First-principles data

compound  symmetry  system  method  remark  result
Sc3Mn4Ge4  Immm  -  DFT-r2SCAN  -  energy of the cheapest swap of two unlike atoms 1.98 eV
Ca5Bi3O  I4/mcm  -  r2SCAN+rVV10  -  energy of formation -1.55 eV/atom
SrIn2Te2Se2  F222  -  r2SCAN+rVV10  -  volume 32.4 Å³/atom
Cu7Cr8VO32  P-1  -  r2SCAN+U  -  density 4.20 g/cm³; energy above competing phases 46 meV/atom; states at Fermi level 0.16 per eV per atom
Mg2ScSbO6  R3  (2-1-16)-oriented surface  DFT-r2SCAN  -  surface energy 1.72 J/m2
CaScSb  I4/mmm  (001)-oriented surface  DFT-r2SCAN  on (001), O next to Ca, H to Sb  barrier to splitting adsorbed H2O in r2SCAN 0.90 eV; barrier to splitting gaseous H2O in r2SCAN 0.14 eV; transition-state energy for splitting H2O in r2SCAN 0.14 eV
Ti3C2Sb  P6_3/mmc  -  DFT-PBEsol  -  density 6.19 g/cm³; energy above competing phases -11 meV/atom; states at Fermi level 0.41 per eV per atom
alpha-calcium nitride  -  -  DFT-r2SCAN  -  net moment 0.00 μB/atom
Pd7Au5  C2/m  compare: mixture  BEEF-vdW against the same mixture relaxed again  -  energy in BEEF-vdW above the mixture of its competing phases 30 meV per atom
Hf3Fe2Si3  Cmcm  -  a learned potential, on slabs that it relaxed and DFT didn't  -  mean surface energy of the equilibrium shape, from slabs that a learned potential relaxed and DFT didn't 2.44 J/m²; share of the equilibrium shape on its main form of face, from slabs that a learned potential relaxed and DFT didn't 21 %; flatness of the equilibrium shape, from slabs that a learned potential relaxed and DFT didn't 1.168; elongation of the equilibrium shape, from slabs that a learned potential relaxed and DFT didn't 1.01; sphericity of the equilibrium shape, from slabs that a learned potential relaxed and DFT didn't 0.96
Ta4In  C2/m  -  DFT-r2SCAN  -  energy of formation 0.04 eV/atom
Sr4FePtO8  Cmmm  -  DFT-r2SCAN  -  shear modulus 53 GPa; Young's modulus 140 GPa
PrPd2Si2  I4/mmm  (102)-oriented surface  DFT-r2SCAN  -  surface energy 1.41 J/m2
K6BeO4  P63mc  -  r2SCAN+rVV10  -  volume 16.6 Å³/atom
Mo2Te3Se  P63/mmc  -  r2SCAN+rVV10  -  volume 24.5 Å³/atom
Y3Rh2Au3  P-62m  (20-21)-oriented surface  DFT-r2SCAN  -  surface energy 1.21 J/m2
Os2NbGa  Fm-3m  -  DFT-r2SCAN  -  net moment 0.00 μB/atom
PbZn26O27  F-43m  -  a fit to the RPA's screening (on r2SCAN's bands)  -  inverse range of the screening 1.34 Å⁻¹
Sc4Bi3Se  Cmmm  -  r2SCAN+rVV10  -  density 7.32 g/cm³; energy above competing phases 43 meV/atom; cohesive energy 4.47 eV/atom; states at Fermi level 0.33 per eV per atom
Cr4Ni15Ga  I4/m  -  DFT-r2SCAN  -  density 8.77 g/cm³; energy above competing phases 29 meV/atom; cohesive energy 4.36 eV/atom; states at Fermi level 0.93 per eV per atom
PtBiSb  P2_13  (100)-oriented surface  RPBE  -  adsorption energy of H by RPBE 0.13 eV; adsorption energy of OH by RPBE 0.45 eV; adsorption energy of H less that of OH by RPBE -0.32 eV
TiV2Mo3B4  Amm2  (120) surface  DFT-r2SCAN  -  work function 4.58 eV
Ti8C2N3  C2/m  (111)-oriented surface  DFT-r2SCAN  -  work function 3.36 eV
CuMg5O6  C2/m  -  DFT-r2SCAN  -  net moment 0.00 μB/atom